Al2O3(0001) (α phase, clean surface), ordered monolayer of C6H6O (R-OH → RO* + H*, R = phenyl, H* on a surface anion), 3.41 molecules per nm², 2 per cell
functional: r²SCAN+rVV10 on rev-vdW-DF2 geometries
remark: this kind of calculation missed its lab check; such changes were mostly too negative
coating-induced vacuum level shift without band bending: 0.17 eV

bare wurtzite ZnO(10-10), ordered monolayer of the thiol C10H5F17S (R-SH → RS* + H*, R = 1H,1H,2H,2H-perfluorodecyl, H* on a surface anion), 2.98 molecules per nm², 1 per cell
functional: BEEF-vdW on rev-vdW-DF2 geometries
remark: this kind of calculation missed its lab check; such changes were mostly too negative
coating-induced vacuum level shift without band bending: 0.45 eV

pristine Mo(110), ordered monolayer of the thiol C2H6S (R-SH → RS* + ½ H2, R = ethyl), 3.58 molecules per nm², 1 per cell
functional: optB88-vdW on rev-vdW-DF2 geometries
remark: this kind of calculation missed its lab check; such changes were mostly too negative; noisy by about 0.05 eV
ΔΦ: -1.68 eV

uncoated AlN(10-10) substrate, ordered monolayer of the thiol C8H18S (R-SH → RS* + H*, R = octyl, H* on a surface anion), 3.24 molecules per nm², 1 per cell
functional: optB88-vdW on rev-vdW-DF2 geometries
remark: this kind of calculation missed its lab check; such changes were mostly too negative
coating-induced vacuum level shift without band bending: -0.89 eV

pristine Cu(111), ordered monolayer of the carboxylic acid C7H6O2 (R-COOH → RCOO* + ½ H2, R = phenyl), 3.64 molecules per nm², 1 per cell
functional: r²SCAN+rVV10 on rev-vdW-DF2 geometries
remark: this kind of calculation missed its lab check; such changes were mostly too negative
ΔΦ: -1.16 eV

unmodified HfO2(-111) in the monoclinic phase, ordered monolayer of the phosphonic acid C11H25O3P (R-PO(OH)2 → RPO3H* + H*, R = undecyl, H* on a surface anion), 4.58 molecules per nm², 2 per cell
functional: r²SCAN+rVV10 on rev-vdW-DF2 geometries
remark: this kind of calculation missed its lab check; such changes were mostly too negative; a proton has passed between the heads, so the equation gives their average form
coating-induced vacuum level shift without band bending: -1.28 eV

pristine Ru(0001), ordered monolayer of the thiol C2H6S (R-SH → RS* + ½ H2, R = ethyl), 5.29 molecules per nm², 1 per cell
functional: optB88-vdW on rev-vdW-DF2 geometries
remark: this kind of calculation missed its lab check; such changes were mostly too negative; noisy by about 0.05 eV
ΔΦ: -2.41 eV

adsorbate-free anatase TiO2(101), ordered monolayer of the carboxylic acid C13H26O2 (R-COOH → RCOO* + H*, R = dodecyl, H* on a surface anion), 2.58 molecules per nm², 1 per cell
functional: optB88-vdW on rev-vdW-DF2 geometries
remark: this kind of calculation missed its lab check; such changes were mostly too negative
coating-induced vacuum level shift without band bending: -1.13 eV

bare monoclinic WO3(001), ordered monolayer of the phosphonic acid C10H6F17O3P (R-PO(OH)2 → RPO3H* + H*, R = 1H,1H,2H,2H-perfluorodecyl, H* on a surface anion), 3.69 molecules per nm², 2 per cell
functional: r²SCAN+rVV10 on rev-vdW-DF2 geometries
remark: this kind of calculation missed its lab check; such changes were mostly too negative; protons moved, so the layer isn't quite the equation's product
coating-induced vacuum level shift without band bending: -0.15 eV

pristine Co(0001), ordered monolayer of the thiol C2H6S (R-SH → RS* + ½ H2, R = ethyl), 4.76 molecules per nm², 1 per cell
functional: rev-vdW-DF2
remark: this kind of calculation missed its lab check; such changes were mostly too negative
ΔΦ: -2.00 eV

Si(111), with one H on each top Si atom, ordered monolayer of the alkene C12H7F17 (Si-H* + R-CH=CH2 → Si-CH2CH2R*, R = 1H,1H,2H,2H-perfluorodecyl), 3.13 molecules per nm², 2 per cell
functional: BEEF-vdW on rev-vdW-DF2 geometries
remark: this kind of calculation missed its lab check; such changes were mostly too negative
coating-induced vacuum level shift without band bending: 0.68 eV

bare rutile SnO2(110), ordered monolayer of the phosphonic acid C18H39O3P (R-PO(OH)2 → RPO3H* + H*, R = octadecyl, H* on a surface anion), 4.66 molecules per nm², 2 per cell
functional: BEEF-vdW on rev-vdW-DF2 geometries
remark: this kind of calculation missed its lab check; sensitive to the slab's thickness; such changes were mostly too negative; not every molecule is bonded to the surface; protons moved, so the layer isn't quite the equation's product
coating-induced vacuum level shift without band bending: -2.03 eV

pristine Ir(111), ordered monolayer of the thiol C8H18S (R-SH → RS* + ½ H2, R = octyl), 5.24 molecules per nm², 1 per cell
functional: BEEF-vdW on rev-vdW-DF2 geometries
remark: this kind of calculation missed its lab check; such changes were mostly too negative
ΔΦ: -2.19 eV

pristine Ag(111), ordered monolayer of the thiol C11H24S (R-SH → RS* + ½ H2, R = undecyl), 3.97 molecules per nm², 2 per cell
functional: BEEF-vdW on rev-vdW-DF2 geometries
remark: this kind of calculation missed its lab check; without the metal adatoms that real thiolates bind; such changes were mostly too negative
ΔΦ: -0.50 eV

H:Ge(100)-(2×1) with one Ge–H bond per dimer atom, ordered monolayer of the alkene C20H40 (Ge-H* + R-CH=CH2 → Ge-CH2CH2R*, R = octadecyl), 3.13 molecules per nm², 1 per cell
functional: r²SCAN+rVV10 on rev-vdW-DF2 geometries
remark: this kind of calculation missed its lab check; such changes were mostly too negative
coating-induced vacuum level shift without band bending: -0.67 eV

pristine Pt(111), ordered monolayer of the thiol C4H10S (R-SH → RS* + ½ H2, R = butyl), 4.28 molecules per nm², 2 per cell
functional: BEEF-vdW on rev-vdW-DF2 geometries
remark: this kind of calculation missed its lab check; such changes were mostly too negative
ΔΦ: -2.07 eV

pristine W(110), ordered monolayer of the thiol C4H10S (R-SH → RS* + ½ H2, R = butyl), 4.72 molecules per nm², 1 per cell
functional: optB88-vdW on rev-vdW-DF2 geometries
remark: this kind of calculation missed its lab check; such changes were mostly too negative; noisy by about 0.05 eV
ΔΦ: -1.95 eV

pristine Ta(110), ordered monolayer of the carboxylic acid C19H38O2 (R-COOH → RCOO* + ½ H2, R = octadecyl), 5.21 molecules per nm², 2 per cell
functional: r²SCAN+rVV10 on rev-vdW-DF2 geometries
remark: this kind of calculation missed its lab check; such changes were mostly too negative; a carboxylate has bent over, and binds through its carbon too
ΔΦ: -1.72 eV

pristine Ni(111), ordered monolayer of the thiol C2H6S (R-SH → RS* + ½ H2, R = ethyl), 5.5 molecules per nm², 2 per cell
functional: optB88-vdW on rev-vdW-DF2 geometries
remark: this kind of calculation missed its lab check; such changes were mostly too negative; noisy by about 0.05 eV
ΔΦ: -1.67 eV

bare TiN(100), ordered monolayer of the carboxylic acid C11H5F17O2 (R-COOH → RCOO* + ½ H2, R = 1H,1H,2H,2H-perfluorodecyl), 3.2 molecules per nm², 2 per cell
functional: optB88-vdW on rev-vdW-DF2 geometries
remark: this kind of calculation missed its lab check; such changes were mostly too negative; noisy by about 0.05 eV
ΔΦ: 2.07 eV

bare Cu2O(111), ordered monolayer of the phosphonic acid C6H6F9O3P (R-PO(OH)2 → RPO3H* + H*, R = 1H,1H,2H,2H-perfluorohexyl, H* on a surface anion), 3.23 molecules per nm², 1 per cell
functional: optB88-vdW on rev-vdW-DF2 geometries
remark: this kind of calculation missed its lab check; such changes were mostly too negative; a non-stoichiometric surface may be more stable; includes a rearrangement of the surface
coating-induced vacuum level shift without band bending: 0.62 eV

pristine Au(111), ordered monolayer of the thiol C18H38S (R-SH → RS* + ½ H2, R = octadecyl), 5.49 molecules per nm², 2 per cell
functional: optB88-vdW on rev-vdW-DF2 geometries
remark: this kind of calculation missed its lab check; without the metal adatoms that real thiolates bind; such changes were mostly too negative; noisy by about 0.05 eV; without the herringbone reconstruction
ΔΦ: -1.59 eV

pristine Rh(111), ordered monolayer of the thiol C12H26S (R-SH → RS* + ½ H2, R = dodecyl), 4.02 molecules per nm², 1 per cell
functional: rev-vdW-DF2
remark: this kind of calculation missed its lab check; such changes were mostly too negative
ΔΦ: -1.62 eV